Calculated properties

| formula | space group | method | remark | κ_lat anisotropy ratio (max/min) at room temperature from BTE calculations using r2SCAN with a Hubbard U correction | lowest directional κL at room temperature (r2SCAN+U, phonon BTE) [W/(m·K)] | average κ_lat (r2SCAN+U, 300 K) [W/(m·K)] |
|---|---|---|---|---|---|---|
| Li5Cr2V3O10 | P-1 | Boltzmann equation in r2SCAN+U | without scattering by spins | 1.15 | 7.91 | 8.67 |